Simulation summary

RbTiF5 (space group Imma) was studied in r2SCAN+U, where its V/N equals 16.5 Å^3/atom.